Calculated properties

ωB97M-V/SMD//B3LYP-D4 predicts that hydrolytic Si–N scission by the acid H$_{3}$O⁺(aq) in a Si(NH$_{2}$)$_{2}$F-NHSiH$_{3}$ cluster representing silicon nitride (4 added explicit waters, c(etchant) = 1 mol/L, along the associative path) (remark: this method missed its lab check; a structure keeps a stray imaginary mode) has a relative electronic energy of the second intermediate (adduct, separated reactants set to zero) of -96.8 kJ/mol.